Computed values

r2SCAN+rVV10 gives the band of the rock of NH2 bonded to Si (mixed with the Si-N stretch of NH2 bonded to Si; the lower in wavenumber of 2 such; 3 modes per cell) at the reacting site after the step N-H* + MoO2Cl2 → N-MoO2Cl* + HCl on (NH2 + H)/Si(100)-(2×1) with one pair on every dimer and all pairs oriented alike along the row (1.2 nm² surface cell) (remark: the product may have lower forms) a harmonic wavenumber (intensity-weighted mean) of 830 cm-1 and a harmonic wavenumber with D in place of H of 665 cm-1.